Crystal	Symmetry	Case	Functional	Remark	Surface energy [J/m²]	measured
Ga3P2As(010) slab	Imm2	17.8 Å film	PET-OMat-S (machine-learned potential)	-	0.7	-
m-Li2ZrO3(010) slab	-	13.6 Å film	rigid-ion Morse (force field)	-	3.0	-
MgAl2Si2(11-20) slab	P-3m1	4.1 Å film	DFT (PBEsol)	-	1.0	-
brookite (TiO2)	-	(010) surface, 4.6 Å film	DFT (PBEsol)	doubtful: it includes the strain energy of another functional's geometry	0.8	TiO2 (brookite, Pbca): mean surface energy 1 J/m² (calorimetry)
IrCo6(100) slab	C2/m	8.2 Å film	DFT (PBE)	doubtful: it includes the strain energy of another functional's geometry	2.6	-
Pd2Au(001) slab	Cmcm	5.9 Å film	MACE-MPA-0 (machine-learned potential)	-	1.3	-
Ti2SiGe(110) slab	P2/m	4.5 Å film	DFT (PBE)	-	1.2	-
CsInI2(10-10) slab	P-3m1	9.0 Å film	PET-OMAD-S (machine-learned potential)	-	0.1	-